DFT results

| crystal | symmetry | system | functional | separation of the magnesium–fluorine neighbours most extended by the load when sheared to 35% strain [Å] |
|---|---|---|---|---|
| MgF₂ | P4₂/mnm | rutile-type structure, shear on (001) along [010], other stresses relaxed | r²SCAN | 2.113 |